Mn3O8P2 (011) in No. 14, terminated by a half layer of O, with Mn, a half layer of O and P beneath by r2SCAN+U -> E_surf 0.55 J m-2
Ti5Si3 in P63/mcm, (10-10) surface, ending in Si over Ti by r2SCAN -> E_surf 2.28 J m-2
Cl6Hg3S2Zr (001) in No. 14, Hg-terminated, with SCl beneath by r2SCAN+rVV10 -> E_surf 0.41 J m-2
Ni3O4 in Cmmm, (201) surface, ending in O over Ni3O2 by r2SCAN+U -> E_surf 1.23 J m-2
NpPd2Si2 (103) in No. 139, Pd-terminated, with Si beneath by r2SCAN -> E_surf 1.35 J m-2
Mn4Al11 in P-1, (010) surface, ending in half a plane of Al over Al and Mn by r2SCAN -> E_surf 1.64 J m-2
AlO4Ta (010) in No. 12, AlO4Ta-terminated, with AlO4Ta beneath by r2SCAN -> E_surf 1.21 J m-2
Al6Ge5 in R-3c, (01-12) surface, ending in Al over Ge by r2SCAN -> E_surf 0.71 J m-2
NH4LiSO4 in Pna21, (010) surface, ending in H over H, NO and 2 H by r2SCAN -> E_surf 0.29 J m-2
F2O6P2Zr (0001) in No. 164, F-terminated, with P beneath by r2SCAN+rVV10 -> E_surf 0.15 J m-2
C5H10N7NaO2 in P-1, (101) surface, ending in H2O over N by r2SCAN+rVV10 -> E_surf 0.23 J m-2
LiN4ReSr2 (10-1) in No. 11, Li-terminated, with Sr beneath by r2SCAN -> E_surf 0.53 J m-2
PtRuY2 (100) in No. 123, terminated by a half layer of RuPt, with 2 Y beneath by r2SCAN -> E_surf 1.74 J m-2
NiO6SnTe (0001) in No. 163, terminated by a half layer of NiTe, with 3 O beneath by r2SCAN+U -> E_surf 1.85 J m-2
C12H16CaK2N12O16 (22-1) in No. 12, terminated by HO (out of HON), with H (out of C2H2ON), CN (out of CHN), HO2, a half layer of K2C2, HON, H (out of CHN), C2HON (out of C2H2ON), N (out of HON) and CHON beneath by r2SCAN+rVV10 -> E_surf 0.28 J m-2
Ba6Ga5N in R-3c, (10-14) surface, ending in Ba over Ba and 2 Ga by r2SCAN -> E_surf 0.52 J m-2
double perovskite O6SbSr2Yb (010), O-terminated, with O and SrO beneath by r2SCAN -> E_surf 1.41 J m-2
half-Heusler PdSbY (110), PdSbY-terminated, with PdSbY beneath by r2SCAN -> E_surf 1.25 J m-2
SSb3Zr5 (0001) in No. 193, terminated by a half layer of Zr2S, with Zr3Sb3 beneath by r2SCAN -> E_surf 1.16 J m-2
H6K2O10SeTe (10-1) in No. 15, K-terminated, with H beneath by r2SCAN -> E_surf 0.25 J m-2
24R-SiC in R3m, (11-20) surface, ending in SiC over SiC by r2SCAN -> E_surf 3.11 J m-2; vs expt.: SiC (phase not stated): mean surface energy = 2.8 J/m² (ceramic)
ordered NbW0.25Mo0.75 (100) in No. 123, terminated by a half layer of Nb, with WMo3 beneath by r2SCAN -> E_surf 3.37 J m-2
CrGa2MoO6 (100) in No. 15, Ga-terminated, with O beneath by r2SCAN+U -> E_surf 1.25 J m-2
MoO6Rh2 (001) in No. 136, terminated by a half layer of MoO2, with 2 O beneath by r2SCAN -> E_surf 1.73 J m-2